Sr4Ba2C9 (space group C2/m); HSE06; calculated bandgap energy 1.00 eV
WC-type RuB; r²SCAN; calculated bandgap energy 0.00 eV
Hf4Zr8C8S5 (space group P-6m2); r²SCAN; calculated bandgap energy 0.00 eV
PbCdGeS4 (space group I-4); HSE06 with spin-orbit coupling; calculated bandgap energy 1.72 eV